orthorhombic SiGe (space group Pmna, No. 53), (100) face, 6.0-Å-thick slab passivated with hydrogen by PBE → surface energy γ relative to the bulk crystal and gas-phase H2 0.225 J m⁻²
ilmenite TiNiO3, iron at the nickel position (FeNi), with 25% iron by r2SCAN (remark: not the ground state) → M_tot per cell 10 μB, maximum atom-resolved spin moment 3.485 μB
rhombohedral TiSSe (space group R3m, No. 160), sheet, 5L by PBE+D3(BJ) (remark: doubtful) → electron affinity (EA) 5.81 eV
rhombohedral GaCu2Sr (space group R-3m, No. 166), cadmium at the gallium position (CdGa), with 12.5% cadmium by LDA → density of states within about 0.4 eV of the Fermi energy 0.441 states/eV per atom
hexagonal WNbS2Se2 (space group P-6m2, No. 187), antimony at the sulfur position (SbS), with 12.5% antimony by GFN1-xTB (tight binding) (remark: doubtful: it relaxed to a cell whose proportions differ from the given one's by over 8%) → density of states within about 0.4 eV of the Fermi energy 0.457 states/eV per atom
tetragonal Al2ZnSe4 (space group I-4, No. 82), neutral zinc vacancy (VZn), 35-atom supercell, referenced to the pure elements by PBE → formation enthalpy 3.29 eV
cubic RbCdF3 (space group Pm-3m), neutral Cd vacancy, 40-atom cell by PBEsol (remark: doubtful: the moment doesn't fit the electron count, so bands are partly filled on this k-mesh) → M_tot per cell 1.427 μB, maximum atom-resolved spin moment 0.094 μB
monoclinic Sn2S3Se (space group Cm, No. 8), sheet, 2L by HSE06 → ionization potential (IP) 6.78 eV